Simulation summary

When Sc4C2SbTe (P-6m2) is calculated with PET-MAD-S 1.6 (machine-learned potential), the Voigt–Reuss–Hill shear modulus is 69.26 GPa, the VRH-averaged elastic modulus E is 167.3 GPa, the C11 is 174.5 GPa, the C12 is 56.44 GPa, the C13 is 44.17 GPa and the C33 is 221.9 GPa.